| Formula | Symmetry | System | Theory | Remark | Result |
|---|---|---|---|---|---|
| Pt3 Rh1 V2(110) surface | Pmm2 | film 4.4 angstroms in thickness | PET-OMat-S (machine-learned potential) | - | surface energy 1.86 J/m² |
| La2 Pd1 Ru1 | Fm-3m | neutral Ru vacancy defect (VRu), 32-atom host supercell | DFT (PBEsol) | - | density of states within about 0.4 eV of the Fermi level 0.597 states/eV per atom |
| BaZn2InSn | - | (100) film, about 9 Å thick (on the ordered crystal's own axes), with Tl for the outermost In | DFT (PBEsol) | - | work function 3.59 eV |
| Cd1 Mg1 S1 Se1 | P4/mmm | - | DFT (PBEsol) | - | lattice constant a 3.849 Å; lattice constant c 5.440 Å |
| Mo1 Ru3 V2(110) surface | P4/mmm | film 8.2 angstroms in thickness | MACE-MPA-0 (machine-learned potential) | - | surface energy 2.24 J/m² |
| Ba1 Ca3 Se4(110) surface | P4/mmm | film 15.3 angstroms in thickness | HSE06 hybrid DFT | - | mean distance to the nearest neighbour 2.964 Å; distance between the film's outermost nuclei 12.96 Å; shortest distance between two atoms 2.876 Å |
| Al6 Co1 Cu3(11-20) surface | P3m1 | film 4.1 angstroms in thickness | DFT (PBEsol) | - | work function 4.62 eV |
| Bi2 Ca1 In2(10-10) surface | P63/mmc | film 8.0 angstroms in thickness | HSE06 hybrid DFT | doubtful: it includes the strain energy of another functional's geometry | surface energy 0.62 J/m² |